{"formula": "Ga2P3O9F3", "sg": "P63/m", "case": "at 300 K", "xc": "r2SCAN", "c-axis κph within one 100 nm crystallite [W m⁻¹ K⁻¹]": 2.6}
{"formula": "RbMo(SO4)2", "sg": "P-3, #147", "case": "temperature: 300 K", "xc": "r2SCAN+U", "lattice thermal conductivity along the a axis within a single 100 nm grain [W m⁻¹ K⁻¹]": 1.6, "intragrain lattice thermal conductivity along b for a grain size of 100 nm [W m⁻¹ K⁻¹]": 1.6}
{"formula": "SrGa2B2O7", "sg": "Cmcm, #63", "case": "temperature: 300 K", "xc": "r2SCAN", "lattice thermal conductivity along the a axis within a single 100 nm grain [W m⁻¹ K⁻¹]": 2.1}
{"formula": "LiNO3", "sg": "R-3c, #167", "case": "temperature: 300 K", "xc": "r2SCAN", "lattice thermal conductivity along the a axis within a single 100 nm grain [W m⁻¹ K⁻¹]": 2.7, "intragrain lattice thermal conductivity along b for a grain size of 100 nm [W m⁻¹ K⁻¹]": 2.7, "c-axis κph within one 100 nm crystallite [W m⁻¹ K⁻¹]": 3.0}
{"formula": "BaAu2(SO4)4", "sg": "C2/m", "case": "at 300 K", "xc": "r2SCAN", "lattice thermal conductivity along the a axis within a single 100 nm grain [W m⁻¹ K⁻¹]": 0.59, "intragrain lattice thermal conductivity along b for a grain size of 100 nm [W m⁻¹ K⁻¹]": 2.9, "c-axis κph within one 100 nm crystallite [W m⁻¹ K⁻¹]": 0.96}
{"formula": "α-cristobalite GaPO4", "case": "temperature: 300 K", "xc": "r2SCAN", "lattice thermal conductivity along the a axis within a single 100 nm grain [W m⁻¹ K⁻¹]": 3.7, "intragrain lattice thermal conductivity along b for a grain size of 100 nm [W m⁻¹ K⁻¹]": 3.3, "c-axis κph within one 100 nm crystallite [W m⁻¹ K⁻¹]": 5.7}
{"formula": "SrGaH5", "sg": "Pnma, #62", "case": "temperature: 300 K", "xc": "r2SCAN", "intragrain lattice thermal conductivity along b for a grain size of 100 nm [W m⁻¹ K⁻¹]": 3.0}
{"formula": "alpha-NaVO3", "sg": "C2/c, #15", "case": "temperature: 300 K", "xc": "r2SCAN", "lattice thermal conductivity along the a axis within a single 100 nm grain [W m⁻¹ K⁻¹]": 1.5, "intragrain lattice thermal conductivity along b for a grain size of 100 nm [W m⁻¹ K⁻¹]": 1.1, "c-axis κph within one 100 nm crystallite [W m⁻¹ K⁻¹]": 3.4}